Calculated properties

Within r²SCAN+rVV10, the (112̄1) facet of ReHfK₂O₆ [P6̄m2] (remark: may be polar) is found to have a surface energy of 0.83 J/m².

The (10-1) surface of Cs2Rb3KTa2O8 [P1] was studied in DFT (r2SCAN), where its surface energy equals 0.26 J/m².

The (010) facet of MnLiNa₂F₅ [Ima2] was studied in r²SCAN+U, where its surface energy equals 0.55 J/m².

Within DFT (r2SCAN), the (11-20) surface of GaGeP [P3m1] is found to have a surface energy of 0.98 J/m².

The (110) surface of NaZnSnBi [P212121] was studied in DFT (r2SCAN), where its surface energy equals 0.35 J/m².

The (110) surface of PtZn4 [P213] was studied in DFT (r2SCAN), where its surface energy equals 1.10 J/m².

Within DFT (r2SCAN), the (120) surface of Hf2Zr2Os2PdPtSb4 [C2] (remark: may be polar) is found to have a surface energy of 1.71 J/m².

Within DFT (r2SCAN), the (310) surface of Sc3RuN [Pm-3m] (remark: perhaps lowered by a distortion) is found to have a surface energy of 1.48 J/m².

Within r²SCAN+rVV10, the (021) surface of MoI3 [Pmmn] is found to have a surface energy of 0.15 J/m².

The (011) facet of In₂Y₅O₂ [Imma] was studied in DFT (r2SCAN), where its surface energy equals 0.92 J/m².

The (30-1) surface of Cu2In2Te3S [C2] was studied in r²SCAN+rVV10, where its surface energy equals 0.53 J/m².

Within DFT (PBEsol), the (111) facet of PtY₂O₅ [C2/m] is found to have a surface energy of 1.37 J/m².

Within DFT (r2SCAN), the (31̄2̄1) facet of Nb₈Zr [P3̄1m] is found to have a surface energy of 2.22 J/m².

The (211) facet of Pb₂Er₃Dy₃B₂ [Amm2] was studied in DFT (r2SCAN), where its surface energy equals 1.01 J/m².

Within DFT (r2SCAN), the (010) facet of CuCaLiSiS₄ [Pc] is found to have a surface energy of 0.27 J/m².

Within DFT (r2SCAN), the (221) facet of Zr₂N [P4₂/mnm] is found to have a surface energy of 2.23 J/m².

The (001) surface of Bi24V2O41 [P222] was studied in DFT (r2SCAN), where its surface energy equals 0.60 J/m².

The (100) facet of half-Heusler NiZrGe (no spin) was studied in DFT (r2SCAN), where its surface energy equals 2.14 J/m².

The (112) facet of Sn₂Au₂Sr [P4/nmm] was studied in DFT (r2SCAN), where its surface energy equals 0.62 J/m².

The (110) facet of Zn₅CuPd₃ [C2/m] was studied in DFT (r2SCAN), where its surface energy equals 1.17 J/m².

The (111̄) facet of InMg₂AgSe₄ [Cm] was studied in r²SCAN+rVV10, where its surface energy equals 0.50 J/m².

The (011̄5) facet of Ag₃Cs₈ [P3̄m1] was studied in DFT (r2SCAN) (remark: perhaps lowered by a distortion), where its surface energy equals 0.12 J/m².

The (100) facet of BeSiN₂ (beryllium silicon nitride) [P4̄m2] was studied in r²SCAN+rVV10, where its surface energy equals 3.29 J/m².

Within DFT (r2SCAN), the (0001) facet of Ir₂Ba₃O₉ [P6₃/mmc] is found to have a surface energy of 0.48 J/m².

The (101) facet of Cu₅Rb₃Se₅ [C222₁] was studied in DFT (PBEsol) (remark: perhaps lowered by a distortion), where its surface energy equals 0.18 J/m².

Within DFT (r2SCAN), the (021) facet of GaCaC₃ [Pmmm] (remark: perhaps lowered by a distortion) is found to have a surface energy of 0.80 J/m².

Within DFT (r2SCAN), the (011) facet of NiGe₄As₂ [Pnma] (no spin) is found to have a surface energy of 0.56 J/m².

The (110) surface of SrPt2Ge2 [P21/c] was studied in DFT (r2SCAN) (remark: perhaps lowered by a distortion), where its surface energy equals 1.02 J/m².

The (0001) facet of RuBi₂Te₄ [R3̄m] was studied in r²SCAN+rVV10, where its surface energy equals 0.15 J/m².

The (100) facet of NiCo [Pmma] was studied in DFT (r2SCAN), where its surface energy equals 2.31 J/m².

The (101̄) facet of Cu₃Y₃O₈ [P2₁] was studied in DFT (r2SCAN), where its surface energy equals 1.01 J/m².

The (011̄) facet of BF₁₂SOClC₂ [P1] was studied in r²SCAN+D4, where its surface energy equals 0.06 J/m².